{"compound": "ScHTe", "space_group": "P-6m2", "method": "DFT-r2SCAN", "shear modulus [GPa]": 57.0, "Young's modulus [GPa]": 138, "Poisson's ratio σ": 0.21, "crystal density [g/cm3]": 5.75, "bulk modulus [GPa]": 80.4, "universal anisotropy factor AU": 0.10}
{"compound": "double perovskite Cs2AgAsCl6", "space_group": "Fm-3m", "method": "r2SCAN+rVV10", "formation energy [eV/atom]": -1.50}
{"compound": "Hf8Al", "space_group": "I4/mmm", "method": "DFT-r2SCAN", "D(EF) with spin-orbit interaction [per eV per atom]": 0.85, "cohesive energy Ec including the spin-orbit interaction [eV/atom]": 5.82}
{"compound": "Ni2Mn3Ti(PO4)6", "space_group": "P1", "method": "r2SCAN+U shifted to the HSE06 gap", "index of refraction at 8° to the b-axis for a wavelength of 589 nm": 2.00, "refractive index at 589 nm in a direction 8° from the a axis": 2.03, "refractive index n for 589 nm light polarised normal to (001)": 2.25}
{"compound": "CaCoCl4", "space_group": "Cmcm", "method": "r2SCAN+U+rVV10", "electron effective mass mn* (density of states) [m_e]": 15, "300 K effective density of conduction-band states NC [cm^-3]": 1.5e+21, "gap to the next-higher conduction band in the same spin channel [eV]": 0.00, "mh [m_e]": 5.1, "hole DOS effective mass [m_e]": 7.6, "valence band effective density of states Nv at 300 K [cm^-3]": 5.3e+20}
{"compound": "YbNi4B", "space_group": "P6/mmm", "method": "DFT-r2SCAN", "net spin moment [μB/atom]": 0.00}
{"compound": "C7H7N13O7", "space_group": "P-1", "method": "DFT-HSE06", "computed smallest valence-to-conduction band separation at the same k-point [eV]": 3.34, "computed SOC-corrected band gap [eV]": 3.32}
{"compound": "Ca3In3SnBi2", "space_group": "P-62m", "system": "119Sn Mössbauer spectroscopy", "method": "r2SCAN+rVV10", "Sn isomer shift δ (vs. CaSnO3 or SnO2) [mm/s]": 2.24, "Sn quadrupole splitting [mm/s]": -0.50, "Vzz(Sn) [×10²¹ V/m²]": 6.07, "Sn-site field-gradient asymmetry parameter": 0.00}
{"compound": "Y2Ir4CuGe3", "space_group": "P-4m2", "method": "DFT-r2SCAN", "bulk modulus [GPa]": 175}
{"compound": "SrGaGe3", "space_group": "P21/m", "method": "DFT-r2SCAN", "magnitude of the Ga quadrupole coupling constant [MHz]": 6.24, "highest NQR transition frequency for Ga [MHz]": 3.12}
{"compound": "Na3FeRh2O6", "space_group": "C2/m", "method": "r2SCAN+U shifted to the HSE06 gap", "n(0)": 2.22, "electronic part of the relative permittivity (εel)": 4.93, "refractive index at 589 nm": 2.34, "static electronic birefringence": 0.307, "birefringence (λ = 589 nm)": 0.393, "Vd": 11}
{"compound": "Ba3CeInS6", "space_group": "R-3c", "method": "r2SCAN+rVV10", "Vzz(Ba) [×10²¹ V/m²]": 4.63, "Ba-site field-gradient asymmetry parameter": 0.43, "magnitude of the Ba quadrupole coupling constant [MHz]": 26.4, "highest NQR transition frequency for Ba [MHz]": 13.6, "Vzz(In) [×10²¹ V/m²]": -1.95, "In-site field-gradient asymmetry parameter": 0.00}